Calculated properties

Formula & System & Theory & Frequency at 50% cumulative lattice thermal conductivity [cm⁻¹] & Frequency at 90% cumulative lattice thermal conductivity [cm⁻¹] \\
\hline
low-temperature CrI$_{3}$ & at a temperature of 300 K & r2SCAN+U+rVV10 & 33 & 85 \\